Computed values

Calculations on orthorhombic Pd5Ta (Cmmm) with r2SCAN yield a spectral bandwidth of optical hyperbolicity of 0.00 eV, a CIELAB chroma C*_ab of 4, a L* value of 82, a red–green coordinate a* of 4, a b* component in CIE L*a*b* color space of -2 and a lowest plasma energy ħω_p over all polarisations of 2.99 eV.
With r2SCAN, we obtain for orthorhombic AlMn5 (Cmmm) a spectral bandwidth of optical hyperbolicity of 0.00 eV, a CIELAB chroma C*_ab of 3, a L* value of 77, a red–green coordinate a* of 1, a b* component in CIE L*a*b* color space of 3 and a lowest plasma energy ħω_p over all polarisations of 3.51 eV.
Calculations on orthorhombic LaCaGe3 (Fmmm) with r2SCAN yield a spectral bandwidth of optical hyperbolicity of 0.00 eV, a CIELAB chroma C*_ab of 2, a L* value of 71.7, a red–green coordinate a* of -1, a b* component in CIE L*a*b* color space of -2 and a lowest plasma energy ħω_p over all polarisations of 0.70 eV.
With r2SCAN, we obtain for orthorhombic Sn3In3La2 (Pmmm) a spectral bandwidth of optical hyperbolicity of 0.00 eV, a CIELAB chroma C*_ab of 5, a L* value of 87, a red–green coordinate a* of 0.00, a b* component in CIE L*a*b* color space of 5 and a lowest plasma energy ħω_p over all polarisations of 5.87 eV.